Calculated properties

Formula; Case; Theory; Remark; Result
Ru3(CO)12/AlH3(N(CH3)3) thermal ALD process for RuAl on Al/Ru-terminated RuAl(110); doses: 10 Pa for 2 s then 100 Pa for 10 s, with 5 s purges; a mean-field microkinetic model on r²SCAN+rVV10//rev-vdW-DF2 (worse than guessing on published processes); "this model missed its lab check; growth from the precursor alone may be false; the model has no sink for the precursor's carbon, so any that stays limits growth; the slab's lower magnetic state isn't used; the cycles deposit an excess of the co-reactant's metal, off the film's composition, with solid Al2O3 favoured; the co-reactant alone keeps depositing its own metal"; "net Al gain per ALD cycle at a substrate temperature of 200 °C 1.1e+07 atoms/nm²; net Ru gain per ALD cycle at a substrate temperature of 200 °C 2.4 atoms/nm²"
three-pulse thermal ALD process for NiAl with NiCl2 first, Al(CH3)2Cl second and H2 third on Al-terminated NiAl(100); doses: 10 Pa for 2 s then 100 Pa for 10 s then 100 Pa for 10 s, with 5 s purges; a mean-field microkinetic model on r²SCAN+rVV10//rev-vdW-DF2 (worse than guessing on published processes); "this model missed its lab check; growth may be false or begin too cold, as the functionals may put it too far downhill; growth from the precursor alone may be false; saturation is unsure, as dense layers rebuild the surface; self-limited growth, with solid C favoured"; "net Al gain per ALD cycle at a substrate temperature of 200 °C 0.27 atoms/nm²; net Ni gain per ALD cycle at a substrate temperature of 200 °C 0.27 atoms/nm²"
thermal Al3Ta ALD on Al3Ta(110) with Al termination (first precursor Ta(CH3O)5, second precursor Al(CH3CH(CH2)CH3)3); doses: 10 Pa for 2 s then 100 Pa for 10 s, with 5 s purges; a mean-field microkinetic model on r²SCAN+rVV10//rev-vdW-DF2 (worse than guessing on published processes); "this model missed its lab check; the model has no sink for the precursor's carbon, so any that stays limits growth; saturation is unsure, as dense layers rebuild the surface; the cycles deposit an excess of the co-reactant's metal, with solid Al2O3 favoured; the co-reactant alone keeps depositing its own metal; not yet steady"; net Al gain per ALD cycle at a substrate temperature of 400 °C 1.1 atoms/nm²
thermal ALD of ZrAl3 on Al-terminated D023-ZrAl3(110) from ZrCl4, then Al(N(CH3)2)3, then H2; doses: 10 Pa for 2 s then 100 Pa for 10 s then 100 Pa for 10 s, with 5 s purges; a mean-field microkinetic model on RPBE//rev-vdW-DF2 (worse than guessing on published processes); "this model missed its lab check; saturation is unsure, as dense layers rebuild the surface; self-limited growth"; "net Al gain per ALD cycle at a substrate temperature of 200 °C 0.50 atoms/nm²; net Zr gain per ALD cycle at a substrate temperature of 200 °C 0.17 atoms/nm²"